a-InGaZnO4 at a low density of 5.24 g/cm³, O atom (bonded to 2 In and 1 Zn at 1.92 to 2.05 Å), defect-free, melt-quenched sample 1 | LAK on r2SCAN geometries (remark: such values missed their lab check; a learned potential made the glass; the sign means little, as η is near 1) | ¹⁷O C_Q -4.85 MHz
monoclinic hafnium oxide, Ta–H complex (Ta_{Hf}–H_{i}), charge 0, C1 symmetry, local vibrational mode: the highest of 3, mainly a stretch of Ta-H | RPBE at r2SCAN's lattice | harmonic vibrational wavenumber 1835 cm⁻¹
OH-terminated amorphous SiO2 (4.1 OH nm⁻²), reaction [CHO2]* + Mo(CO)6 → [CHO2]Mo(CO)5* + CO at a full inhibitor layer of HCOOH (bound by HCOOH + OH* → CHO2* + H2O; 4.1 per nm²), A = 1.45 nm², P = 10 Pa | transition-state theory on HSE06-D3(BJ)//r2SCAN+rVV10 (remark: not checked against measurements; one patch of a glass that a learned potential made; the slab has a lower form; with estimated vibrations) | Arrhenius activation energy for product desorption into the gas phase at 250 °C 0.12 eV | log10 of the desorption rate constant of the gaseous product in s⁻¹ at 250 °C 12.4